crystal	space group	case	method	result	experiment
VAl2P3O12	C2	-	PBE+U	lattice constant a 8.909 angstrom; cell length b 5.041 angstrom; unit cell dimension c 11.36 angstrom; lattice angle β of the conventional cell 90.40 deg	-
NiPt2TiSi4	No. 6	+2% biaxial strain in the (010) plane	DFT-PBEsol	lattice constant a 5.574 angstrom; cell length b 3.377 angstrom; unit cell dimension c 6.161 angstrom; mass per unit volume 8.722 g cm⁻³; average nearest-neighbour interatomic distance 2.408 angstrom; distance from nickel to the closest atom in its first coordination shell 2.356 angstrom	-
Sn2CuAgNi4	No. 166	+1.6% biaxial strain in the (0001) plane	DFT-PBE	lattice constant a 4.370 angstrom; unit cell dimension c 20.98 angstrom; mass per unit volume 9.240 g cm⁻³; average nearest-neighbour interatomic distance 2.560 angstrom; distance from tin to the closest atom in its first coordination shell 2.559 angstrom; distance from tin to the furthest atom in its first coordination sphere 3.071 angstrom	-
GaIn2P3	No. 156	-	DFT-PBEsol	lattice constant a 4.053 angstrom; unit cell dimension c 19.91 angstrom; mass per unit volume 4.600 g cm⁻³; average nearest-neighbour interatomic distance 2.446 angstrom	-
MoTe2	-	sheet	DFT-PBEsol	lattice constant a 3.483 angstrom; average nearest-neighbour interatomic distance 2.701 angstrom; z_max − z_min of the atomic positions 3.605 angstrom	-
Ti2SiGe	No. 47	+2% biaxial strain in the (001) plane	DFT-PBE	lattice constant a 3.739 angstrom; cell length b 3.867 angstrom; unit cell dimension c 4.322 angstrom; mass per unit volume 5.219 g cm⁻³; average nearest-neighbour interatomic distance 2.690 angstrom; distance from titanium to the closest atom in its first coordination shell 2.690 angstrom	-
1T-TiSe2	P-3m1	-1.2% biaxial strain in the (0001) plane	PBE+D3(BJ)	lattice constant a 3.440 angstrom; unit cell dimension c 5.894 angstrom; mass per unit volume 5.657 g cm⁻³; average nearest-neighbour interatomic distance 2.533 angstrom; distance from titanium to the closest atom in its first coordination shell 2.533 angstrom; distance from titanium to the furthest atom in its first coordination sphere 2.533 angstrom	unstrained TiSe2 (hexagonal, P-3m1): density 5.26 g/cm³; unstrained TiSe2 (octahedral, P-3m1): a = 3.535, c = 6.004 Å
Ni2PtCoSi4	No. 6	-1% biaxial strain in the (010) plane	DFT-PBE	lattice constant a 5.201 angstrom; cell length b 3.426 angstrom; unit cell dimension c 11.52 angstrom; mass per unit volume 7.828 g cm⁻³; average nearest-neighbour interatomic distance 2.301 angstrom; distance from cobalt to the closest atom in its first coordination shell 2.275 angstrom	-